Na$_{2}$ScSbSe$_{4}$ (P2/m) was studied in DD-r2SCANH, where its calculated band gap equals 1.96 eV.
Within PBEsol, Sr$_{3}$ZrTiRuO$_{9}$ (Amm2) is found to have a density of states within about 0.4 eV of the Fermi level of 0.224 states/eV per atom, a spin polarisation near the Fermi level of -11.93 % and a largest spin moment on one atom of 0.917 μB.
Within vdW-DF3-opt2, Ta$_{2}$SiGe (Pmc2$_{1}$) (remark: doubtful: it includes the strain energy of another functional's geometry) is found to have an energy of formation of -0.20 eV/atom.
Pd$_{2}$CuIn (P4/mmm) (+2% biaxial strain in the (110) plane) was studied in LDA, where its density of states within about 0.2 eV of the Fermi level equals 0.226 states/eV per atom and its mean Fermi velocity equals 5.667 10⁵ m/s.
Within HSE06, Na$_{2}$CdZnF$_{6}$ (Fm-3m) is found to have a calculated band gap of 4.89 eV.
MgPb$_{2}$S$_{2}$Se (I4mm) was studied in vdW-DF3-opt2, where its volume equals 25.1 Å³/atom.
LaY$_{2}$O$_{4}$ (Cmcm) (on the lattice of LaSc2O4) was studied in r2SCAN, where its mean distance to the nearest neighbour equals 2.189 Å and its mean distance from the Y site to its 6 nearest neighbours equals 2.213 Å.
Within rVV10, C$_{18}$H$_{10}$O$_{2}$ (P2$_{1}$/c) is found to have an energy of formation of -0.16 eV/atom.
Co$_{2}$Pt$_{5}$Ge$_{3}$Si$_{5}$ (R3m) was studied in r2SCAN, where its volume equals 16.1 Å³/atom.
magnesium silicon nitride (Cm) was studied in SevenNet-l3i5+D3(BJ) (machine-learned potential), where its volume equals 10.6 Å³/atom.
TiNb$_{2}$ (Cmcm) (+2% biaxial strain in the (100) plane, other dimensions held) was studied in r2SCAN+SOC, where its calculated band gap equals 0.00 eV.
Within PBEsol, GdYP$_{2}$ (R-3m) (-1.2% biaxial strain in the (0001) plane) is found to have a net moment of 1.74 μB/atom.